Computed values

Calculations on YScO3 (Pnma) with r²SCAN, harmonic yield a softest optical mode frequency at the Γ point (r2SCAN, negative for an unstable mode) of 96 1/cm, a highest Γ-point phonon frequency without LO-TO splitting (r2SCAN) of 666 1/cm, a lowest r2SCAN phonon frequency at zone-boundary points q = G/2 (negative if imaginary) of 43 1/cm, a largest-magnitude imaginary frequency in the r2SCAN phonon spectrum (shown as negative, 0 if none) of 0 1/cm, a phonon cutoff frequency from r2SCAN of 705 1/cm and a ⟨ω<sub>ph</sub>⟩ (r2SCAN) of 340 1/cm. With r²SCAN, harmonic, we obtain for K<sub>2</sub>PdO<sub>2</sub> (Immm) a softest optical mode frequency at the Γ point (r2SCAN, negative for an unstable mode) of 101 1/cm, a highest Γ-point phonon frequency without LO-TO splitting (r2SCAN) of 520 1/cm, a lowest r2SCAN phonon frequency at zone-boundary points q = G/2 (negative if imaginary) of 35 1/cm, a largest-magnitude imaginary frequency in the r2SCAN phonon spectrum (shown as negative, 0 if none) of 0 1/cm, a phonon cutoff frequency from r2SCAN of 604 1/cm and a ⟨ω<sub>ph</sub>⟩ (r2SCAN) of 243 1/cm.